Q: What does r2SCAN meta-GGA give for Au3PdLa in No. 11?
A: The density of states at the Fermi energy including spin-orbit interaction is 0.35 per eV per atom.

Task: estimate the r2SCAN meta-GGA result for Rh2LaSi2N in No. 139.
Answer: B0 178 GPa

Q: What does r2SCAN+U give for PuPtCd2O6 in No. 12?
A: The average Bader charge of Cd is 1.33 e, the average Bader charge of Pt is 1.12 e, the average Bader charge of Pu is 2.58 e and the average Bader charge of O is -1.06 e.

Task: estimate the r2SCAN meta-GGA result for MgZnSe2 in P3m1.
Answer: cell volume per atom 22 A^3/atom